Simulation summary

Crystal & Space group & Theory & Width of the hyperbolic frequency range [eV] & Average interband ε₂ between 800 and 2500 nm \\
\hline
orthorhombic Nb₅Rh & #65 & r²SCAN & 0.00 & 67 \\